DFT results

HCOOH adsorbed on hydroxylated monoclinic HfO2(001), with 7.6 bridging OH per nm², coverage 0.95 per nm², intact
functional: r²SCAN+rVV10
remark: at best metastable, as a reacted form is lower in r2SCAN+rVV10
shortest bond from adsorbate O to surface Hf: 2.32 Å
shortest hydrogen bond (O-H···O, from the adsorbate's H to the acceptor): 1.50 Å
largest change in O-H bond length on adsorption: 0.072 Å
largest change in C-O bond length on adsorption: -0.056 Å
largest change in C-H bond length on adsorption: -0.003 Å